Computed values

HZO (HfZrO₄) (P2₁), potassium in an interstitial position, ordered alloy by r2SCAN with HSE06 band edges + a polaron self-interaction correction (remark: a lower state may be missing; the carriers may be the host's own) → zero-phonon transition energy for hole capture by the q = 0 defect 4.54 eV, d_FC (hole capture, initial charge state 0) 1.12 eV, mean phonon energy ħω for hole capture at q = 0 58 meV, Huang–Rhys factor (lower bound) for hole capture in the 0 charge state 19.2, classical barrier for nonradiative hole capture in charge state 0 2.62 eV, PL band width W(300 K) for hole capture by the 0 state 0.67 eV
zinc-blende GaP (F-43m), Ce on Ga's site by DD-RSH-CAM (remark: not checked against measurements) → ZPL energy for electron capture by the +1 charge state 1.94 eV, lattice relaxation energy for electron capture by the +1 charge state 0.38 eV, mean phonon energy of the q → q − 1 electron-capture transition with q = +1 24 meV, classical barrier height E_b for radiationless electron capture at defect charge +1 1.62 eV, photoluminescence peak energy for radiative recombination of a conduction-band electron with the defect in charge state +1 1.56 eV, photoluminescence linewidth at 300 K for recombination of a conduction-band electron with the defect in charge state +1 0.34 eV
monoclinic arsenic triselenide (P2₁/c), scandium on the arsenic site, 4e Wyckoff site, 3 Se neighbours, mean distance 2.42 Å by r2SCAN+rVV10 with HSE06 band edges → zero-phonon transition energy for hole capture by the q = -1 defect 1.71 eV, d_FC (hole capture, initial charge state -1) 0.54 eV, mean phonon energy ħω for hole capture at q = -1 13 meV, Huang–Rhys factor (lower bound) for hole capture in the -1 charge state 40.7, classical barrier for nonradiative hole capture in charge state -1 0.65 eV, PL band width W(300 K) for hole capture by the -1 state 0.40 eV
rhombohedral barium titanate, silicon on the oxygen site by r2SCAN with HSE06 band edges → zero-phonon transition energy for hole capture by the q = +2 defect 2.86 eV, d_FC (hole capture, initial charge state +2) 0.69 eV, mean phonon energy ħω for hole capture at q = +2 77 meV, Huang–Rhys factor (lower bound) for hole capture in the +2 charge state 9.0, classical barrier for nonradiative hole capture in charge state +2 1.69 eV, PL band width W(300 K) for hole capture by the +2 state 0.57 eV
bromellite (beryllium oxide), cadmium on the beryllium site by DD-RSH-CAM (remark: a charge may not be stable) → zero-phonon transition energy for hole capture by the q = -1 defect 9.65 eV, d_FC (hole capture, initial charge state -1) 1.32 eV, mean phonon energy ħω for hole capture at q = -1 99 meV, Huang–Rhys factor (lower bound) for hole capture in the -1 charge state 13.4, classical barrier for nonradiative hole capture in charge state -1 13.14 eV, luminescence band maximum for radiative capture of a hole by the defect with charge -1 8.33 eV
PZT 50/50 (Pb₂ZrTiO₆) (R3m), rhodium on the zirconium site by r2SCAN with HSE06 band edges → zero-phonon transition energy for hole capture by the q = -5 defect 2.65 eV, d_FC (hole capture, initial charge state -5) 0.63 eV, mean phonon energy ħω for hole capture at q = -5 39 meV, Huang–Rhys factor (lower bound) for hole capture in the -5 charge state 16.2, classical barrier for nonradiative hole capture in charge state -5 1.64 eV, PL band width W(300 K) for hole capture by the -5 state 0.46 eV
MgZn₃Se₄ (P4̄3m), chromium in an interstitial position, ordered alloy by r2SCAN with HSE06 band edges (remark: a lower state may be missing) → ZPL energy for electron capture by the +2 charge state 1.85 eV, lattice relaxation energy for electron capture by the +2 charge state 0.56 eV, photoluminescence linewidth at 300 K for recombination of a conduction-band electron with the defect in charge state +2 0.41 eV
cubic ceria, gold on the cerium site by r2SCAN with HSE06 band edges → ZPL energy for electron capture by the +1 charge state 1.95 eV, lattice relaxation energy for electron capture by the +1 charge state 0.86 eV, mean phonon energy of the q → q − 1 electron-capture transition with q = +1 37 meV, Huang–Rhys factor (lower bound) for electron capture in the +1 charge state 23.4, classical barrier height E_b for radiationless electron capture at defect charge +1 0.34 eV, photoluminescence linewidth at 300 K for recombination of a conduction-band electron with the defect in charge state +1 0.54 eV